Simulation summary

| compound | space group | lab value | method | remark | result |
|---|---|---|---|---|---|
| NbFe2B4 | Immm | - | DFT-r2SCAN | - | highest magnetic moment on any atom 2.01 Bohr magnetons; μ0M 0.00 T; absolute spin polarisation at the Fermi level 0.0 %; ferromagnetic stabilization energy relative to the lowest competing magnetic order -53 meV per magnetic atom |
| MoMn2B4 | Immm | - | DFT-r2SCAN | - | highest magnetic moment on any atom 2.21 Bohr magnetons; μ0M 0.83 T; absolute spin polarisation at the Fermi level 23 %; ferromagnetic stabilization energy relative to the lowest competing magnetic order 13 meV per magnetic atom |
| NbSeI | F-43m, No. 216 | - | optB86b-vdW | the magnetic order is undecided | highest magnetic moment on any atom 0.38 Bohr magnetons; μ0M 0.07 T; ferromagnetic stabilization energy relative to the lowest competing magnetic order 0.0 meV per magnetic atom |
| Li4Ni4FeO9 | C2/m | - | r2SCAN+U | - | highest magnetic moment on any atom 3.94 Bohr magnetons; μ0M 0.76 T; absolute spin polarisation at the Fermi level 100 %; ferromagnetic stabilization energy relative to the lowest competing magnetic order 7 meV per magnetic atom |
| CrF3 | R-3c, No. 167 | ordered moment = 3 μB (for Cr, 4.2 K) | r2SCAN+rVV10 | - | highest magnetic moment on any atom 2.37 Bohr magnetons; μ0M 0.00 T; ferromagnetic stabilization energy relative to the lowest competing magnetic order -9 meV per magnetic atom |
| CuNiO2 | C2/m, No. 12 | - | r2SCAN+U | - | highest magnetic moment on any atom 1.64 Bohr magnetons; μ0M 0.00 T |
| Tc2FeP4 | C2/m, No. 12 | - | DFT-r2SCAN | - | highest magnetic moment on any atom 1.01 Bohr magnetons; μ0M 0.00 T; absolute spin polarisation at the Fermi level 0.0 %; ferromagnetic stabilization energy relative to the lowest competing magnetic order -12 meV per magnetic atom |
| MoRhSi | Pnma, No. 62 | - | DFT-r2SCAN | - | highest magnetic moment on any atom 0.52 Bohr magnetons; μ0M 0.00 T; absolute spin polarisation at the Fermi level 0.0 %; ferromagnetic stabilization energy relative to the lowest competing magnetic order -8 meV per magnetic atom |